Computed values

Compound & Case & Theory & Remark & Result \\
\hline
β-Ga$_{2}$O$_{3}$ & $\mathrm{Sb_{Ga}}$, Ga site surrounded by 6 O atoms averaging 2.00 Å away, m$_{tot}$(q = +2) = 0 μB, m$_{tot}$(q = +1) = 1 μB & HISS & one charge is never the lowest (negative U); the host also self-traps holes; from an extrapolated curve; such barriers missed their lab check, and real ones can be far lower & Marcus barrier for hole capture in charge state +1 1.63 eV \\
AlN & $\mathrm{Ga_{Al}}$-$\mathrm{V_{Al}}$ pair, total magnetization (μB): 2 for q = -1, 1 for q = -2 & DD-r2SCAN & such barriers missed their lab check, and real ones can be far lower & Marcus barrier for hole capture in charge state -2 1.36 eV \\